DFT results

With HSE06, we obtain for lead dioxide (space group C2/m) (+1% uniaxial strain parallel to [010]) a calculated smallest direct gap of 1.042 eV, an E(ε) − E(0) of 0.807 meV/atom and a σ_uniaxial (tensile > 0) of 1.748 GPa.